Relaxed structures from a DFT study of these cases:
- the reaction LaCl3* + NH3(g) → LaCl3(NH3)* at a top La atom (originally bonded to 6 O) on bare hexagonal La2O3(0001)
- the reaction LaCl3(NH3)* + 3 H* (on O) → La vacancy holding 3 H + LaCl3(NH3)(g) at a top La atom (originally bonded to 6 O) on bare hexagonal La2O3(0001)
- the reaction La* + 3 HCl(g) + NH3(g) → La vacancy holding 3 H + LaCl3(NH3)(g) at a top La atom (originally bonded to 6 O) on bare hexagonal La2O3(0001)
- the etch reaction 1/2 La2O3(s) + 3 HCl(g) + NH3(g) → LaCl3(NH3)(g) + 1.5 H2O(g) of bulk La2O3 (P-3m1)
- a top La atom (originally bonded to 6 O) carrying 3 Cl (the surface has 3 H on its O atoms) on bare hexagonal La2O3(0001)
- a top La atom (originally bonded to 6 O) carrying 3 Cl and 1 NH3 (the surface has 3 H on its O atoms) on bare hexagonal La2O3(0001)

They can include metastable forms and reference structures, such as a clean host or a free molecule. Learned potentials proposed many of the starting structures, and made any amorphous part.

A slab (Cl3H6La36NO54), relaxed in r2SCAN+rVV10 with the first 45 atoms held:
100
Lattice="11.7859 0 0 -5.893 10.2069 0 0 0 30" pbc="T T F"
O 1.963 1.134 6
O 5.891 1.134 6
O 9.82 1.134 6
O -0.001 4.536 6
O 3.927 4.536 6
O 7.856 4.536 6
O -1.966 7.938 6
O 1.963 7.938 6
O 5.891 7.938 6
La -0.001 2.267 6.603
La 3.928 2.267 6.603
La 7.856 2.267 6.603
La -1.965 5.67 6.603
La 1.963 5.67 6.603
La 5.892 5.67 6.603
La -3.93 9.072 6.603
La -0.001 9.072 6.603
La 3.928 9.072 6.603
O 3.926 0 8.106
O 7.855 0 8.106
O 11.784 0 8.106
O 1.962 3.402 8.106
O 5.891 3.402 8.106
O 9.819 3.402 8.106
O -0.002 6.805 8.106
O 3.926 6.805 8.106
O 7.855 6.805 8.106
La 1.96 1.131 9.585
La 5.888 1.131 9.585
La 9.817 1.131 9.585
La -0.005 4.533 9.585
La 3.924 4.533 9.585
La 7.853 4.533 9.585
La -1.969 7.936 9.585
La 1.96 7.936 9.585
La 5.888 7.936 9.585
O -0.004 2.265 10.241
O 3.924 2.265 10.241
O 7.853 2.265 10.241
O -1.968 5.668 10.241
O 1.96 5.668 10.241
O 5.889 5.668 10.241
O -3.933 9.07 10.241
O -0.004 9.07 10.241
O 3.924 9.07 10.241
O 9.842 1.093 12.004
O 1.937 1.151 12.006
O -0.003 4.462 11.981
O 3.962 4.518 11.97
O 5.843 7.998 12.027
O 5.871 1.071 12.105
O 7.848 4.602 12.117
O 1.987 7.973 12.095
O -1.964 7.969 12.217
La 5.874 5.717 12.62
La -0.029 2.262 12.679
La 3.904 2.273 12.678
La 7.881 2.294 12.656
La 1.941 5.644 12.7
La -3.975 9.113 12.708
La -1.876 5.632 12.774
La 0.042 9.007 12.816
La 3.917 9.112 12.751
O 0.055 6.444 13.983
O 9.761 3.187 14.095
O 4 6.428 14.051
O 0.101 0.137 14.301
O 2.198 3.449 14.322
O 7.549 7.06 14.299
O 3.731 0.328 14.354
O 7.878 0.674 14.384
O 5.82 3.383 14.367
H 3.741 7.242 14.593
O 3.686 8.648 15.225
O 0.041 9.007 15.41
La 7.669 4.676 15.547
La 5.906 1.139 15.572
La 9.873 1.272 15.627
O -2.127 5.684 15.617
La 1.874 1.19 15.747
La -2.062 8.01 15.695
La 3.901 4.588 15.783
La 0.036 4.781 15.807
La 5.954 8.051 15.857
O -0.007 2.494 16.21
O 5.844 5.762 16.414
O 2.103 5.858 16.362
O -3.887 9.161 16.449
La 1.875 8.144 16.607
O 7.939 2.554 16.688
O 3.92 2.308 16.846
H 7.781 2.246 17.592
H 4.118 2.108 17.769
Cl -0.557 6.876 17.956
Cl 4.567 9.737 17.959
Cl 6.535 0.265 18.237
N 2.324 7.719 19.254
H 1.886 6.871 19.596
H 3.282 7.757 19.582
H 1.834 8.501 19.679

A slab (Cl3H6La36NO54), relaxed in r2SCAN+rVV10 with the first 45 atoms held:
100
Lattice="11.7859 0 0 -5.893 10.2069 0 0 0 30" pbc="T T F"
O 1.963 1.134 6
O 5.891 1.134 6
O 9.82 1.134 6
O -0.001 4.536 6
O 3.927 4.536 6
O 7.856 4.536 6
O -1.966 7.938 6
O 1.963 7.938 6
O 5.891 7.938 6
La -0.001 2.267 6.603
La 3.928 2.267 6.603
La 7.856 2.267 6.603
La -1.965 5.67 6.603
La 1.963 5.67 6.603
La 5.892 5.67 6.603
La -3.93 9.072 6.603
La -0.001 9.072 6.603
La 3.928 9.072 6.603
O 3.926 0 8.106
O 7.855 0 8.106
O 11.784 0 8.106
O 1.962 3.402 8.106
O 5.891 3.402 8.106
O 9.819 3.402 8.106
O -0.002 6.805 8.106
O 3.926 6.805 8.106
O 7.855 6.805 8.106
La 1.96 1.131 9.585
La 5.888 1.131 9.585
La 9.817 1.131 9.585
La -0.005 4.533 9.585
La 3.924 4.533 9.585
La 7.853 4.533 9.585
La -1.969 7.936 9.585
La 1.96 7.936 9.585
La 5.888 7.936 9.585
O -0.004 2.265 10.241
O 3.924 2.265 10.241
O 7.853 2.265 10.241
O -1.968 5.668 10.241
O 1.96 5.668 10.241
O 5.889 5.668 10.241
O -3.933 9.07 10.241
O -0.004 9.07 10.241
O 3.924 9.07 10.241
O 1.968 1.11 12.014
O 9.843 1.083 12.005
O 5.883 1.173 12.007
O -2.029 7.945 11.985
O 5.866 7.962 11.978
O 3.872 4.537 12.085
O 7.891 4.517 12.098
O 2.015 7.932 12.075
O 0.009 4.521 12.16
La 7.885 2.242 12.628
La 5.916 5.669 12.645
La 0.017 2.233 12.705
La 3.909 2.256 12.68
La -0.033 9.043 12.701
La -3.939 9.056 12.68
La 3.963 9.071 12.69
La -1.938 5.739 12.756
La 1.916 5.728 12.828
O -0.218 6.961 13.943
O 7.678 0.216 14.06
O 4.282 6.586 14.199
O 7.538 6.919 14.153
O -1.848 10.193 14.238
O 9.835 3.023 14.252
O 2.002 3.165 14.269
O 5.876 3.451 14.32
O -5.781 10.174 14.3
H 2.215 9.693 14.592
H 3.754 7.299 14.657
O 3.431 8.797 15.243
O -2.066 5.564 15.532
La 7.85 4.323 15.562
O 1.954 5.742 15.581
La 3.878 4.409 15.733
La -0.014 4.45 15.669
La -1.768 7.9 15.75
La 6.083 8.015 15.694
La 1.981 1.104 15.767
La 5.858 1.111 15.76
La 9.895 1.113 15.777
O -3.767 9.006 16.297
O 3.928 2.228 16.41
O 7.895 2.18 16.377
O 0.017 2.27 16.378
O 0.177 9.106 16.364
O 6.087 5.641 16.623
La 1.997 7.759 16.82
H 5.731 5.678 17.526
Cl -0.347 6.292 17.969
Cl 4.669 9.401 17.978
Cl 3.565 5.663 18.344
N 1.861 8.377 19.464
H 2.304 9.238 19.764
H 2.393 7.615 19.876
H 0.927 8.337 19.856

A slab (Cl3H6La36NO54), relaxed in r2SCAN+rVV10 with the first 45 atoms held:
100
Lattice="11.7859 0 0 -5.893 10.2069 0 0 0 30" pbc="T T F"
O 1.963 1.134 6
O 5.891 1.134 6
O 9.82 1.134 6
O -0.001 4.536 6
O 3.927 4.536 6
O 7.856 4.536 6
O -1.966 7.938 6
O 1.963 7.938 6
O 5.891 7.938 6
La -0.001 2.267 6.603
La 3.928 2.267 6.603
La 7.856 2.267 6.603
La -1.965 5.67 6.603
La 1.963 5.67 6.603
La 5.892 5.67 6.603
La -3.93 9.072 6.603
La -0.001 9.072 6.603
La 3.928 9.072 6.603
O 3.926 0 8.106
O 7.855 0 8.106
O 11.784 0 8.106
O 1.962 3.402 8.106
O 5.891 3.402 8.106
O 9.819 3.402 8.106
O -0.002 6.805 8.106
O 3.926 6.805 8.106
O 7.855 6.805 8.106
La 1.96 1.131 9.585
La 5.888 1.131 9.585
La 9.817 1.131 9.585
La -0.005 4.533 9.585
La 3.924 4.533 9.585
La 7.853 4.533 9.585
La -1.969 7.936 9.585
La 1.96 7.936 9.585
La 5.888 7.936 9.585
O -0.004 2.265 10.241
O 3.924 2.265 10.241
O 7.853 2.265 10.241
O -1.968 5.668 10.241
O 1.96 5.668 10.241
O 5.889 5.668 10.241
O -3.933 9.07 10.241
O -0.004 9.07 10.241
O 3.924 9.07 10.241
O 1.976 1.13 12.02
O 5.894 1.142 12.047
O 0.057 4.522 12.012
O 3.867 4.559 11.997
O -2.038 7.946 11.98
O 5.899 7.978 12.033
O 7.858 4.473 12.089
O 1.992 7.916 12.076
O 9.814 1.132 12.152
La 5.893 5.631 12.644
La 7.819 2.243 12.745
La 0.035 2.276 12.709
La 3.936 2.291 12.692
La -1.925 5.656 12.653
La 1.935 5.68 12.75
La -0.054 9.009 12.706
La -3.929 9.1 12.674
La 3.942 9.052 12.733
O 7.614 0.004 14.016
O 4.352 6.743 14.132
O -0.411 6.771 14.075
O 5.579 3.627 14.192
O -1.865 10.169 14.242
O 0.148 0.054 14.265
O 2.058 3.28 14.272
O -1.669 3.563 14.251
O 7.759 6.749 14.312
H 3.484 6.72 14.644
H 2.298 9.719 14.656
O 2.186 6.107 15.297
O 7.847 2.386 15.456
O 3.639 9.127 15.482
La 7.982 4.658 15.588
La 9.905 1.293 15.731
La 3.903 4.372 15.733
La 0.043 4.621 15.691
La -1.925 7.92 15.688
La 5.936 8.097 15.686
La 5.909 1.034 15.826
La 1.982 1.155 15.76
O 0.022 2.319 16.342
O -3.913 9.081 16.301
O 4.003 2.176 16.403
O -1.924 5.656 16.416
O 0.043 8.949 16.38
O 5.965 5.574 16.639
La 2.062 7.938 16.816
H 5.774 5.88 17.539
Cl 8.088 0.612 17.971
Cl 1.91 4.928 18.03
Cl 4.683 7.852 18.279
N 1.551 7.902 19.48
H 0.601 8.044 19.803
H 1.876 7.02 19.861
H 2.118 8.645 19.874

A slab (Cl3H6La36NO54), relaxed in r2SCAN+rVV10 with the first 45 atoms held:
100
Lattice="11.7859 0 0 -5.893 10.2069 0 0 0 30" pbc="T T F"
O 1.963 1.134 6
O 5.891 1.134 6
O 9.82 1.134 6
O -0.001 4.536 6
O 3.927 4.536 6
O 7.856 4.536 6
O -1.966 7.938 6
O 1.963 7.938 6
O 5.891 7.938 6
La -0.001 2.267 6.603
La 3.928 2.267 6.603
La 7.856 2.267 6.603
La -1.965 5.67 6.603
La 1.963 5.67 6.603
La 5.892 5.67 6.603
La -3.93 9.072 6.603
La -0.001 9.072 6.603
La 3.928 9.072 6.603
O 3.926 0 8.106
O 7.855 0 8.106
O 11.784 0 8.106
O 1.962 3.402 8.106
O 5.891 3.402 8.106
O 9.819 3.402 8.106
O -0.002 6.805 8.106
O 3.926 6.805 8.106
O 7.855 6.805 8.106
La 1.96 1.131 9.585
La 5.888 1.131 9.585
La 9.817 1.131 9.585
La -0.005 4.533 9.585
La 3.924 4.533 9.585
La 7.853 4.533 9.585
La -1.969 7.936 9.585
La 1.96 7.936 9.585
La 5.888 7.936 9.585
O -0.004 2.265 10.241
O 3.924 2.265 10.241
O 7.853 2.265 10.241
O -1.968 5.668 10.241
O 1.96 5.668 10.241
O 5.889 5.668 10.241
O -3.933 9.07 10.241
O -0.004 9.07 10.241
O 3.924 9.07 10.241
O 1.994 1.114 12.034
O 9.822 1.101 12.026
O 0.033 4.503 11.983
O 3.874 4.535 11.978
O 2.005 7.949 12.024
O 5.854 7.991 11.991
O 5.897 1.152 12.082
O -2.028 7.92 12.075
O 7.858 4.529 12.222
La 5.834 5.689 12.632
La 7.89 2.241 12.714
La 0.019 2.264 12.683
La 3.934 2.286 12.678
La -1.847 5.647 12.744
La 1.907 5.703 12.71
La -0.01 8.992 12.747
La -3.948 9.075 12.693
La 3.924 9.086 12.684
O -0.023 6.728 13.879
O 7.745 0.055 13.982
O -1.668 3.2 14.131
O 4.06 6.612 14.149
O 5.6 3.669 14.23
O 0.074 0.056 14.328
O 1.998 3.395 14.305
O 7.379 6.939 14.299
O -1.984 10.203 14.268
H 2.274 9.652 14.646
H 3.613 7.295 14.707
La 7.725 4.63 15.397
O 7.831 2.386 15.519
O -2.079 5.67 15.49
O 3.541 8.898 15.476
La 9.888 1.264 15.702
La 3.837 4.419 15.73
La 0.012 4.589 15.745
La -1.941 7.992 15.747
La 5.877 1.113 15.772
La 1.962 1.151 15.753
La 5.921 8.108 15.752
O 0.078 9.052 16.107
O 2.019 5.759 16.247
O 3.938 2.215 16.432
O -0.005 2.325 16.435
O -3.9 9.105 16.394
O 5.921 5.579 16.676
La 1.903 7.944 17.029
H 5.722 5.903 17.569
Cl 8.005 0.617 17.985
Cl -0.626 6.518 18.032
Cl 4.649 7.781 18.368
N 1.755 8.005 19.74
H 1.898 8.972 20.014
H 0.864 7.692 20.109
H 2.493 7.464 20.177

A slab (Cl3H6La36NO54), relaxed in r2SCAN+rVV10 with the first 45 atoms held:
100
Lattice="11.7859 0 0 -5.893 10.2069 0 0 0 30" pbc="T T F"
O 1.963 1.134 6
O 5.891 1.134 6
O 9.82 1.134 6
O -0.001 4.536 6
O 3.927 4.536 6
O 7.856 4.536 6
O -1.966 7.938 6
O 1.963 7.938 6
O 5.891 7.938 6
La -0.001 2.267 6.603
La 3.928 2.267 6.603
La 7.856 2.267 6.603
La -1.965 5.67 6.603
La 1.963 5.67 6.603
La 5.892 5.67 6.603
La -3.93 9.072 6.603
La -0.001 9.072 6.603
La 3.928 9.072 6.603
O 3.926 0 8.106
O 7.855 0 8.106
O 11.784 0 8.106
O 1.962 3.402 8.106
O 5.891 3.402 8.106
O 9.819 3.402 8.106
O -0.002 6.805 8.106
O 3.926 6.805 8.106
O 7.855 6.805 8.106
La 1.96 1.131 9.585
La 5.888 1.131 9.585
La 9.817 1.131 9.585
La -0.005 4.533 9.585
La 3.924 4.533 9.585
La 7.853 4.533 9.585
La -1.969 7.936 9.585
La 1.96 7.936 9.585
La 5.888 7.936 9.585
O -0.004 2.265 10.241
O 3.924 2.265 10.241
O 7.853 2.265 10.241
O -1.968 5.668 10.241
O 1.96 5.668 10.241
O 5.889 5.668 10.241
O -3.933 9.07 10.241
O -0.004 9.07 10.241
O 3.924 9.07 10.241
O 1.939 1.119 11.966
O 5.892 1.092 12.004
O 9.818 1.071 12.016
O 3.891 4.556 12.004
O 5.838 7.966 12.015
O 0.028 4.592 12.146
O 7.889 4.554 12.066
O -1.9 7.935 12.145
O 1.945 7.928 12.425
La -0.003 2.235 12.697
La 3.906 2.255 12.655
La 7.856 2.268 12.662
La -1.988 5.657 12.662
La 5.892 5.668 12.662
La -3.958 9.086 12.696
La 2.031 5.569 12.849
La 4 9.113 12.814
La -0.055 9.181 12.85
O 0.062 0.034 14.035
O 3.867 0.154 14.101
O 2.067 3.272 14.102
O 9.769 3.161 14.203
O 5.823 3.362 14.164
O 7.623 6.88 14.203
O 7.757 0.829 14.497
O 4.596 6.304 14.495
O -1.623 5.867 15.009
La 7.943 4.585 15.403
O 1.776 5.782 15.483
O 0.003 8.854 15.485
La 1.953 1.126 15.563
O 3.824 9.012 15.598
La 5.782 1.214 15.718
La 9.793 1.195 15.747
La 3.94 4.401 15.716
La 5.934 7.883 15.746
La -0.129 4.392 15.92
La -2.151 7.897 15.921
O 0.055 2.159 16.293
O -3.992 9.173 16.295
O 3.798 2.194 16.378
La 1.936 7.922 16.38
O 6.247 3.608 16.789
O 9.391 3.499 16.947
O 7.726 6.381 16.945
Cl 7.731 0.601 17.837
H 6.287 3.634 17.75
Cl 4.387 6.392 17.835
H 9.189 3.484 17.887
H 7.619 6.205 17.885
Cl -0.519 6.504 17.986
N 2.005 7.965 19.116
H 2.082 7.027 19.493
H 1.16 8.379 19.492
H 2.79 8.501 19.466
